Compound, Symmetry, Case, Functional, Remark, Surface energy [J/m2]
Zr2TiGeO8(010) surface, Cmmm, 10.0 Å thick film, MACE-MPA-0 (machine-learned potential), -, 0.87
Ga2PBi(110) surface, I-42d, 8.3 Å thick film, r2SCAN, -, 0.56
Ta3Pt4(110) surface, I4/mmm, 7.1 Å thick film, r2SCAN+SOC, doubtful: it includes the strain energy of another functional's geometry, 2.01
Zr4TiC5, I4/mmm, "(110) surface, 9.2 Å film", PET-OMat-S (machine-learned potential), -, 1.50
SrMgPd4Sn2(11-20) surface, R-3m, 6.8 Å thick film, r2SCAN, -, 0.96
eta-Mn3N2, I4/mmm, "(110) surface, 5.9 Å film", HSEsol, not the ground state; doubtful: it includes the strain energy of another functional's geometry, 0.80
Ta2TiSiC4(11-20) surface, P3m1, 8.2 Å thick film, PET-OMAD-S (machine-learned potential), -, 2.12
Ti2V2CN3(11-20) surface, R-3m, 5.9 Å thick film, LDA, doubtful: it includes the strain energy of another functional's geometry, 3.04
FeCoPt, I4mm, "(100) surface, 4.0 Å film", r2SCAN, doubtful: it includes the strain energy of another functional's geometry, 2.07
Fr3As, P63/mmc, "(0001) surface, 11.3 Å film", HSE06, doubtful: it includes the strain energy of another functional's geometry, 0.13
TlPS3(110) surface, Immm, 5.1 Å thick film, optB88-vdW, doubtful: it includes the strain energy of another functional's geometry, 0.19
NbNi2Si2(100) surface, I4/mmm, 7.2 Å thick film, PBEsol, -, 2.60
BaCu2Sb2(100) surface, P4/nmm, 9.3 Å thick film, r2SCAN+SOC, doubtful: it includes the strain energy of another functional's geometry, 0.64
TcP3(010) surface, Pnma, 6.1 Å thick film, HISS, doubtful: it includes the strain energy of another functional's geometry, 1.84
Mg4AgGa5(110) surface, P4/mmm, 4.2 Å thick film, vdW-DF2, doubtful: it includes the strain energy of another functional's geometry, 0.43
Ta2WO6(001) surface, P42/mnm, 8.5 Å thick film, r2SCAN, -, 2.03
Ba3Ga2Ge2(010) surface, Immm, 12.4 Å thick film, r2SCAN+SOC, doubtful: it includes the strain energy of another functional's geometry, 0.87
Mo2Ru3Ni(11-20) surface, P-6m2, 8.2 Å thick film, MACE-MPA-0 (machine-learned potential), -, 2.66
PtCuGa4, P4/mmm, "(101) surface, 6.7 Å film", r2SCAN+SOC, doubtful: it includes the strain energy of another functional's geometry, 0.96
MgNi2Cu3(0001) surface, R-3m, 12.5 Å thick film, r2SCAN+rVV10, -, 1.49
BaMn2Ge2, I4/mmm, "(101) surface, 11.5 Å film", PBEsol, -, 1.19
Ti2NbCo3(001) surface, Imma, 5.9 Å thick film, r2SCAN, -, 2.45
Sc4Rh2AuCu(10-10) surface, R-3m, 4.0 Å thick film, HSE06, doubtful: it includes the strain energy of another functional's geometry, 1.49
Tl2PtCl4Br2(101) surface, I4/mmm, 17.1 Å thick film, r2SCAN+SOC, doubtful: it includes the strain energy of another functional's geometry, 0.08